DFT results

| Compound | Space group | System | Functional | Remark | Result |
|---|---|---|---|---|---|
| Br3 Cl3 Ti2 | - | 2D slab | LDA | - | net magnetic moment μ 0.25 μ_B/atom |
| Al1 Cu2 O4 Sc1 | No. 12 | uniaxial strain ε = +1% along [010] | PET-OMat-S+D3(BJ) (machine-learned potential) | - | atomic volume 11.4 Å³/atom |
| Cu5 Zn1 | No. 164 | +2.4% biaxial (11-20) strain at constant perpendicular cell length | PBEsol | - | average nearest-neighbor distance 2.552 Å; shortest Zn–neighbor distance in the first coordination shell 2.552 Å; distance from zinc to the furthest atom in its first coordination sphere 2.659 Å |
| Hf2 O6 Ti1 | No. 139 | - | PBEsol | - | a 3.500 Å; unit-cell edge length c 14.84 Å; density 9.149 g/cm^3; average nearest-neighbor distance 2.134 Å; shortest Ti–neighbor distance in the first coordination shell 2.116 Å; distance from titanium to the furthest atom in its first coordination sphere 2.116 Å |
| GaAlNP | P3m1 | +1.6% biaxial strain in the (0001) plane | SevenNet-l3i5 (machine-learned potential) | - | strain energy 3.653 meV atom⁻¹; mean in-plane normal stress in the tension-positive convention 2.397 GPa |
| F5 Li4 Na1 | No. 139 | - | PBE+D4 | - | electron effective mass 0.84 mₑ |
| hcp Co | P63/mmc | +1.2% biaxial strain in the (0001) plane | MEAM (force field) | - | strain energy 3.556 meV atom⁻¹; mean in-plane normal stress in the tension-positive convention 4.194 GPa |
| O6 Sc1 Sr2 Ta1 | No. 38 | - | PBE | doubtful: it includes the strain energy of another functional's geometry | formation energy per atom -3.19 eV atom⁻¹ |